{"compound": "gaseous SiCl4(PMe3)⁻", "system": "doublet, anion of: tetrachloro(trimethylphosphine)silicon", "method": "ωB97X-D3(BJ)", "∠(Cl–Si–P)_max [°]": 177}